First-principles data

Crystal & System & Theory & Remark & Result \\
\hline
W atom adsorbed on Si-terminated WSi2(101) (C11b phase) & without reconstruction, thermodynamically most stable termination & r2SCAN meta-GGA & not checked against measurements; a lower path may exist; uses lower magnetic states in which it wasn't relaxed; this ideal face wouldn't be stable in equilibrium & effective attempt frequency ν* (Vineyard) for migration across [010] 12 THz; imaginary frequency of the transition state across [010] (absolute value) 2.1 THz \\
adsorbed Si atom on C49 ZrSi2(130) with Si termination & without reconstruction, thermodynamically most stable termination & r2SCAN meta-GGA & not checked against measurements; a lower path may exist; this ideal face wouldn't be stable in equilibrium & effective attempt frequency ν* (Vineyard) for migration across [001] 210 THz; imaginary frequency of the transition state across [001] (absolute value) 3.6 THz \\